compound; space group; system; method; computed minimum direct energy gap [eV]
orthorhombic InSbSn₂Te₅; Cmc2₁; 2D sheet, 2 ML; HSE06; 1.203
Na₂O₃Ti; -; film, in (001) orientation,, ~8 Å thick, outermost Na replaced by K; HSEsol; 4.492
rhombohedral Al₂In₃PSb₄ (112̄0) surface; R3m; film thickness 6.6 Å; HSE12s; 0.850
tetragonal AgAsO₄Zn (100) surface; I4̄; film thickness 5.0 Å; TASK; 3.760